DFT results

## ordered Ga₀.₂Al₀.₈P₀.₂As₀.₈ in P1, No. 1, S-on-As substitution (site 4 of 4), substitution level 1/12
r2SCAN results
lattice constant a: 3.969 Å
lattice constant b: 5.623 Å
lattice constant c: 10.50 Å
mean distance from the doped site to its 4 nearest neighbours: 2.452 Å
change in volume per atom: -1.045 %

## Zn₆Zr₂Sc in P6/mmm, No. 191, (101̄0) slab, film 12.8 angstroms in thickness
vdW-DF2 results
work function: 4.7 eV

## CuPtBa in P6̄m2, No. 187, neutral B in an interstitial position, 24-atom supercell
optB88-vdW results
density of states within about 0.4 eV of the Fermi level: 0.426 states/eV per atom

## ZnLiPO₄ in I4̄, No. 82
HSE06 results
computed widest gap near the Fermi level: 6.245 eV
computed gap between filled and empty levels: 6.245 eV

## Sr2CoTaO6 in Fm-3m, Mn substituting for Co, 1 in 4
r2SCAN results
lattice constant a: 7.899 Å
mean distance from the doped site to its 6 nearest neighbours: 1.919 Å
change in volume per atom: 5.247 %

## PbSe2 in I4/mcm, Na substituting for Pb, 1 in 8
LDA results
remark: doubtful: it includes the strain energy of another functional's geometry
substitution energy: -0.9 eV

## Zr₈N₂O₃ in C2/m, No. 12, Hf-on-Zr substitution (next to 1 N and 3 O), substitution level 1/16
SOGGA results
density of states within about 0.4 eV of the Fermi level: 0.456 states/eV per atom

## InKCs₂F₄ in Cm, No. 8
PBEsol results
static permittivity: 13